First-principles data

With DD-PBE0 on HSE06 geometries, we obtain for a N–Cl defect pair (N_{O}–Cl_{O}) in monoclinic ZrO₂ (charge +1, spin 1/2, on the O site with 3 Zr at a mean 2.09 Å and the O site with 3 Zr at a mean 2.09 Å, about C1 symmetry, nucleus: N with 3 Zr at 2.16 to 2.23 Å, part of the defect and with the most spin) (remark: this charge is never the stable one) a ¹⁴N isotropic hyperfine coupling constant of 16.9 MHz, a ¹⁴N dipolar HFCC A_dip (A∥ = A_iso + 2A_dip) of 36.3 MHz, a quadrupolar coupling constant CQ for nitrogen-14 of 6.18 MHz and a spin-up minus spin-down electron count in the atom's Voronoi cell of 0.851 electrons.
With TASK, we obtain for a Si DB (N_3 back-bonds) with added S, Si₃N₄ on polar GaN, near-interface (a-Si₃N₄/GaN(0001̄) N-face, interface 2, 1.0 Å into the a-Si₃N₄) (remark: one site in one model; a lower structure may be missing; the passivant also bonds to other atoms; its rebonding leaves an atom further out short of a bond; involves a charge at which the stack's own anions bond to each other; the same calculation in HSE06 missed its lab check) a (+1/-1) charge transition level above the VBM of GaN of 1.47 eV.
Calculations on the reactant-side complex (gas-phase protolysis, TaI₅ + CH₃SH → Ta(CH₃S)I₄ + HI) (singlet state) with ωB97X-D3(BJ) yield a scissile Ta–I bond distance of 2.68 Å, a Ta–I Mayer BO (bond cleaved in the reaction) of 1.16, a scissile H–S bond distance of 1.34 Å, a H–S Mayer BO (bond cleaved in the reaction) of 0.94, a separation of the tantalum and sulfur atoms between which the reaction forms a bond of 2.70 Å and a Mayer bond order (MBO) of the Ta–S bond created during the reaction of 0.53.
With HSE06 on r2SCAN geometries, we obtain for a Zn atom (neighbours O at 1.96, 2.01, 2.02 and 2.03 Å; nearest metal Zn at 2.80 Å; 1.61 Å from the defect) at an O vacancy (charge +2; the missing O was bonded to 2 Ga and 1 Zn; nearest metals Zn at 1.6 Å, Ga at 2.2 Å, Ga at 2.6 Å, Zn at 3.2 Å and Ga at 3.3 Å) in amorphous Ga-Zn oxide (Ga:Zn = 1:1) (remark: such values missed their lab check; a learned potential made the glass; includes a lasting rearrangement of the glass) a ⁶⁷Zn quadrupole coupling constant (C_Q) of -17.0 MHz and a quadrupolar asymmetry parameter ηQ of 0.54.
With RPBE on r2SCAN geometries, we obtain for vacancy-mediated Y diffusion in trigonal W₂C [P3̄1m] (W-site substitutional–vacancy pair, vacancy also on the W site) (remark: not checked against measurements; activation energies built on it missed their lab check) a migration barrier Em (∥ [001]) of 3.12 eV, an upper bound on the migration barrier for three-dimensional diffusion of 3.38 eV and a highest saddle-point energy for solute jumps, relative to the most stable solute–vacancy pair of 1.61 eV.
Calculations on the gas-phase protolysis NbH3Cp2 + CH3OH → NbH2(CH3O)Cp2 + H2 with transition-state theory with Eckart tunneling on ωB97M-V//ωB97X-D3(BJ) (remark: this method missed its lab check on rates) yield a log10 P_rxn (per collision, T = 100 °C, high-pressure limit) of -26.4, a log10 P_rxn (per collision, T = 200 °C, high-pressure limit) of -21.9, a log10 P_rxn (per collision, T = 300 °C, high-pressure limit) of -18.9 and a log10 P_rxn (per collision, T = 400 °C, high-pressure limit) of -16.8.
Calculations on the CCCHCHO adsorbate on Ir(100) with RPBE//rev-vdW-DF2 (remark: the same calculation in rev-vdW-DF2 missed its lab check) yield an E_form (ref. CH₄(g), H₂O(g), H₂(g)) of 5.91 eV.
Calculations on Ru(acac)2(CO)2 adsorbed on Ru(10-15) precovered with 5.9 Si per nm² (1.69 nm² cell, acac: acetylacetonate) with rev-vdW-DF2 yield a net Bader charge of the adsorbate of -0.76 e, a work function change upon adsorption, ΔΦ of -1.18 eV and a highest harmonic vibrational frequency of the adsorbate of 3109 cm^-1.
Calculations on vacancy-mediated Be diffusion in cubic TaC [Fm3̄m] (at a C lattice site with a paired C vacancy, rich limits bounded by the pure elements or by spontaneously forming vacancies, no competing compounds included) with optB86b-vdW on r2SCAN geometries (remark: the same calculation in r2SCAN missed its lab check; diffusion in real samples may be far faster) yield a Q with thermal equilibrium vacancies (Ta-rich limit) of 2.66 eV and a Q with thermal equilibrium vacancies (C-rich limit) of 3.25 eV.
With HISS, we obtain for an As DB (backed by 2 Ga) near the Al₂O₃/GaAs(001) interface (As-terminated GaAs) (0.7 Å into the GaAs from interface 1, the upper As-terminated (001) face of GaAs against Al2O3, total charge 0, reaction: As-H + H′2 → As-H′ + HH′) (remark: one path at one site in one model; an end point may not be fully relaxed; the path dips below its start; not checked against measurements) a ΔE = E_final − E_initial of -0.05 eV.
Calculations on an H atom (neighbours Ga at 1.59 Å (which has 3 O), Ga at 1.74 Å (4 O); nearest O at 2.32 and 2.47 Å) at an O vacancy with two H 2.7 and 4.2 Å away (charge +2; as one H on metal and a hydroxyl; the missing O was bonded to 3 Ga; the metals nearest to the vacant site are Ga at 2.0 Å, Ga at 2.1 Å, Ga at 2.4 Å, Ga at 2.8 Å and Ga at 3.4 Å) in non-crystalline Ga-Zn oxide of metal composition Ga:Zn = 5:1 with HSE06 on r2SCAN geometries (remark: such values missed their lab check, which had only other elements; a learned potential made the glass) yield a C_Q(²H) of 0.108 MHz and a quadrupolar asymmetry parameter ηQ of 0.18.
Calculations on a Ta–C defect pair (Ta_{Hf}–C_{O}) in monoclinic HfO₂ [P2₁/c] (charge +2, spin 1/2, on the O site with 3 Hf at a mean 2.08 Å, about C1 symmetry, nucleus: Ta with 6 O at 1.98 to 2.19 Å and 1 C at 2.05 Å, part of the defect, 2.05 Å from the atom with the most spin) with DD-PBE0 on HSE06 geometries (remark: transition-metal guests' couplings missed their lab check; the orbital term is left out, and may be large; the isotropic part lacks core polarization) yield a ¹⁸¹Ta anisotropic hyperfine parameter b (A∥ = a + 2b) of -7.25 MHz.
Calculations on Ag on Si's site in 4H-SiC [P63mc] (4H polytype, hexagonal (h) Si site, charge -1, 2 unpaired electrons, no free-carrier scattering, averaged over directions) with r2SCAN + T-matrix and Boltzmann transport (remark: this method missed its lab check on dopants that give free carriers; the defect's scattering is probably a little low; leaves out scattering by the defect's spin or reorientation; may not be converged in the phonon mesh; rough, as its electronic state depends on the k-points; the force constants are rough; sensitive to a small gap between the defect's levels) yield a lattice thermal conductivity (LTC) with 1 × 10^17 defects/cm^3 at T = 300 K of 423 W/mK, a phonon thermal conductivity at 300 K and a defect density of 1 × 10¹⁸ cm⁻³ of 385 W/mK, a κL at 300 K with 1 × 10¹⁹ defects/cm³ of 264 W/mK and a κph (T = 300 K, N_def = 1 × 10²⁰ cm⁻³) of 110 W/mK.
With r2SCAN+rVV10, we obtain for the reaction O-TaCl4* + H2 → O-TaHCl3* + HCl (co-reactant's ligand exchange; following O-H* + TaCl5 → O-TaCl4* + HCl; the grafted Ta is bonded to one O and one OH of the surface) on α-cristobalite SiO₂(101) at a hydroxyl coverage of 4.9 nm⁻² (one OH per silanol Si) (in-plane supercell area of 1.63 nm²) (remark: not checked against measurements) an energy of adsorption of the unreacted species (exothermic taken as negative) of -0.08 eV, a ΔE_rxn (separated reactants → separated products) of 1.47 eV, an energy of reaction ΔEr at the most favourable site studied (reactants and products both separated) of 1.29 eV, a ΔE_rxn from separated reactants to products still adsorbed on the surface of 1.18 eV and an energy change on desorption of the product molecule (adsorbed → gas) of 0.30 eV.
Calculations on a Ga–Mg defect pair (Gaᵢ–Mg_{Ga}) in beta-Ga₂O₃ [C2/m] (charge +1, spin 1/2, on the Ga site with 6 O at a mean 2.00 Å, about C1 symmetry, nucleus: Mg with 6 O at 2.01 to 2.17 Å, part of the defect, 3.22 Å from the atom with the most spin) with PBEsol on HSE06 geometries (remark: this charge is never the stable one; the sign means little, as η is near 1) yield a ²⁵Mg nuclear quadrupole coupling constant of -2.76 MHz.
With HSE06-D3//r2SCAN+rVV10, we obtain for ZrCl4 adsorbed on bare β-Si3N4(10-10) (coverage 0.76 per nm², reacted: split into ZrCl2 (on N and Si) and 2 × Cl (on Si), 2 Zr-Cl bonds opened) (remark: not checked against measurements; other products may be lower) an adsorption energy with surface reaction, referenced to the gas-phase molecule (exothermic negative) of -7.23 eV.
With r2SCAN ΔSCF on r2SCAN+rVV10 geometries, we obtain for a C atom (bonded to 3 H and N; one of 4 alike) of intact adsorbed Zr(NEtMe)4 on amorphous Al₂O₃ surface with OH at an areal density of 7.2 nm⁻² (at a coverage of 0.45/nm²) (remark: its lab check passed, but had no case like this; one small patch, and a learned potential made the glass; the surface is metastable, as it has a lower form; at best metastable, as a reacted form is lower; a bond of the surface opens) a C 1s BE (vs. E_vac of the adsorbate-free surface, one-point calibration to experiment) of 290.50 eV.
Calculations on a CHCCC surface species on ScSi(010) with Sc and Si in the topmost layer (axis lengths c < a < b) with rev-vdW-DF2 (remark: this method missed its lab check) yield an energy of formation from CH₄(g) and H₂(g) of 6.27 eV.
With HSE06 ΔSCF on r2SCAN+rVV10 geometries, we obtain for a C atom (in C4H13N2OTi; bonded to 3 H and N; one of 4 alike) of the adsorbed product of the step O-Ti(NMe2)3* + H2O → O-Ti(NMe2)2(OH)* + HNMe2 (earlier: Ti(NMe2)4 binds at O-H and loses NMe2 as HNMe2) on amorphous InGaZnO₄ surface with OH at an areal density of 6.9 nm⁻² (at a coverage of 0.86/nm²) (remark: its lab check passed, but had no case like this; one small patch, and a learned potential made the glass; the surface is metastable, as it has a lower form; the product may have lower forms) a C 1s BE (vs. E_vac of the adsorbate-free surface, one-point calibration to experiment) of 290.55 eV.
Calculations on an O atom (neighbours Zn at 1.96 Å (which has 5 O), Zn at 1.99 Å (3 O), Zn at 2.00 Å (3 O), Zn at 2.00 Å (4 O); 2.54 Å from the defect) at an O vacancy holding one H (charge -1; as H on metal; the missing O was bonded to 2 Ga and 1 Zn; nearest metals Ga at 1.5 Å, Ga at 1.7 Å, Zn at 2.1 Å, Zn at 3.2 Å and Zn at 3.4 Å) in non-crystalline In–Ga–Zn oxide with [In]:[Ga]:[Zn] = 1:1:2 with r2SCAN ΔSCF (remark: not checked against measurements; a learned potential made the glass; metals trap two of the electrons, and in HSE06 such forms are almost never as stable as charge +1; without the cell's charged background, about 0.2 eV higher per unit of positive charge) yield a XPS chemical shift ΔEb of the O 1s level relative to its mean in the defect-free film of -0.75 eV.
With PBEsol on HSE06 geometries, we obtain for a W–Al defect pair (W_{Hf}–Al_{Hf}) in ordered Hf₀.₅Zr₀.₅O₂ [Pc] (polar orthorhombic phase, Hf and Zr in alternate (001) planes, charge -2, spin 3/2, about C1 symmetry, nucleus: Zr with 7 O at 2.05 to 2.29 Å, 3.42 Å from the atom with the most spin) (remark: not checked against measurements) a ⁹¹Zr quadrupole coupling constant CQ of -17.3 MHz.
With r2SCAN+rVV10, we obtain for an unsupported (101) nanosheet comprising 6 cationic layers of t-ZrO₂ (P42/nmc) (indexed on a 3.6 × 3.6 × 5.2 Å cell, with 2 H2O taken up on each face, doped with 1 Ge for Zr per 45 Å² cell, dopants in the outermost cation layer) (remark: not checked against measurements) an average bond-vector distortion on doping, cation layer 1 counted from the dopant side of 0.35 Å, an average bond-vector distortion on doping, cation layer 2 counted from the dopant side of 0.08 Å, an average bond-vector distortion on doping, cation layer 3 counted from the dopant side of 0.02 Å, an average bond-vector distortion on doping, cation layer 4 counted from the dopant side of 0.01 Å, an average bond-vector distortion on doping, cation layer 5 counted from the dopant side of 0.01 Å and an average bond-vector distortion on doping, cation layer 6 counted from the dopant side of 0.00 Å.
With PBEsol on rescaled r2SCAN geometries, we obtain for a free-standing 0.87 nm thick (111) film of TiSi2 [Fddd] (with a the shortest axis and c the longest, 14 atomic layers, both faces Si-terminated and cut 0.28 Å above the next Si layer, with 4.4 F atoms/nm² adsorbed in an ordered layer on the top face) a N(EF) per atom of the conductor of 0.392 states/(eV atom).
Calculations on a single Mg adatom at a triangular-microfacet step edge (B step) on the (0001) face of Hf with RPBE (remark: the program warned about an electronic state) yield an energy at the lower step edge relative to the terrace of -0.275 eV.
Calculations on a Hf atom (in C6H18HfN3; bonded to 3 N, and to C of the surface) of the adsorbed product of the step C-H* + Hf(NMe2)4 → C-Hf(NMe2)3* + HNMe2 on diamond (111) capped by a monolayer of H, one on each top C (at a coverage of 1.14/nm²) with HSE06 ΔSCF on r2SCAN+rVV10 geometries (remark: not checked against measurements; the product may have lower forms; less sure, as electrons probably drifted into a level that the hole pulls down; less sure for a transition metal in a compound) yield a ΔEb(Hf 4f7/2) with respect to Hf with 4 N nearest neighbors in gaseous Hf[N(CH3)2]4 of -0.23 eV.
Calculations on the gas-phase protolysis Sc(Me-amd)3 + HI → Sc(Me-amd)2I + HMe-amd (HMe-amd: N,N'-dimethylacetamidine, Me-amd: N,N'-dimethylacetamidinate) with collision theory for hard spheres 5 Å across (remark: not checked against measurements; no saddle was found, and the real rate may be far lower) yield a log10 k∞ at 100 °C (upper limit, k∞ in cm³ molecule⁻¹ s⁻¹) of -9.6, a log10 k∞ at 200 °C (upper limit, k∞ in cm³ molecule⁻¹ s⁻¹) of -9.6, a log10 k∞ at 300 °C (upper limit, k∞ in cm³ molecule⁻¹ s⁻¹) of -9.5 and a log10 k∞ at 400 °C (upper limit, k∞ in cm³ molecule⁻¹ s⁻¹) of -9.5.
With binary-encounter-Bethe (BEB) theory on G0W0 levels//ωB97X-D3(BJ), we obtain for gaseous LaCl2(NEt2) (name: dichloro(diethylamido)lanthanum) (remark: not checked against measurements) a total electron impact ionisation cross-section at 70 eV of 27.1 Å², a total electron impact ionisation cross-section at 100 eV of 26.0 Å², a total electron impact ionisation cross-section at 200 eV of 20.2 Å², a total electron impact ionisation cross-section at 500 eV of 11.6 Å² and a total electron impact ionisation cross-section at 1000 eV of 6.98 Å².
Calculations on a surface Cu atom (bonded to 9 Cu, and to N of the adsorbate; 0.3 Å above the adsorbate-free surface's top heavy atom; one of 2 alike) beside intact adsorbed Zr(NMe2)4 on bare Cu(111) (coverage 0.67 per nm²) with r2SCAN+rVV10 yield a smallest bond length d(Cu–Cu) of 2.53 Å, a longest Cu-Cu bond distance of 2.70 Å and a Cu(surface)-N(adsorbate) bond distance of 2.15 Å.
Calculations on the bond scission of adsorbed CH₃F that gives CH₃* and F* on cobalt (0001) with RPBE//rev-vdW-DF2 (remark: not checked against measurements) yield a reaction energy for separately adsorbed reactants and products of -0.73 eV.
With ωB97X-D3(BJ), we obtain for Cu(dmap)2 + H → Cu(CH₃N(CH₃)CH₂C(CH₃)O)(dmap) + H₂ (abstraction, gas phase) (dmap: 1-dimethylamino-2-propoxide) a reaction entropy change ΔS at 298 K and a pressure of 1 bar of 33.4 J/(mol K) and a ZPE correction to ΔH_rxn of -9.9 kJ mol⁻¹.
With r2SCAN, we obtain for an O atom (bonded to 3 In; 3.68 Å from the defect) at interstitial H (charge +1; as a hydroxyl; nearest metals Zn at 2.5 Å, Zn at 2.5 Å, Zn at 2.7 Å, Zn at 2.7 Å and In at 2.8 Å) in non-crystalline In-Zn oxide of metal composition In:Zn = 1:2 (remark: such values missed their lab check; a learned potential made the glass; the sign means little, as η is near 1) a nuclear quadrupole coupling constant C_Q of ¹⁷O of -5.57 MHz and a quadrupolar asymmetry parameter ηQ of 0.91.
Calculations on a W substitutional on Si in zinc blende Si₀.₅Ge₀.₅ (alloy with ordered site occupancies, energetically preferred defect structure taken separately for each charge) with HSE06 (remark: the same atoms are lower as another defect; the spin is unsure; not checked against measurements) yield a (0/−1) CTL above the VBM of 1.05 eV, a dε(0/-1)/dP, referenced to the VBM of -5 meV/GPa and a pressure coefficient of the (0/-1) transition level relative to the conduction band, as depth below the CBM of -13 meV/GPa.